r2SCAN shifted to the HSE06 gap with spin–orbit coupling gives Sr3PbCl8 (I4/mmm) a refractive index at long wavelengths of 1.81, an electronic permittivity of 3.29, a refractive index at 589 nm of 1.85, a birefringence at long wavelengths of 0.001, a birefringence at 589 nm of 0.001 and a Abbe number of 29.
r2SCAN shifted to the HSE06 gap predicts that monoclinic Tb(CH₃ON)₂(HCO₂)₃ (C2, No. 5) has a refractive index at long wavelengths of 1.60, an electronic permittivity of 2.57, a refractive index at 589 nm of 1.62, a birefringence at long wavelengths of 0.040, a birefringence at 589 nm of 0.042 and a Abbe number of 51.
r2SCAN+U shifted to the HSE06 gap predicts that tetragonal HfFe₂F₈ (I-42m, No. 121) has a refractive index at long wavelengths of 1.58, an electronic permittivity of 2.49, a refractive index at 589 nm of 1.59, a birefringence at long wavelengths of 0.005, a birefringence at 589 nm of 0.005 and a Abbe number of 70.
r2SCAN+rVV10 shifted to the HSE06 gap gives trigonal CaBrCl (P3m1, No. 156) a refractive index at long wavelengths of 1.73, an electronic permittivity of 3.00, a refractive index at 589 nm of 1.76, a birefringence at long wavelengths of 0.037, a birefringence at 589 nm of 0.040 and a Abbe number of 38.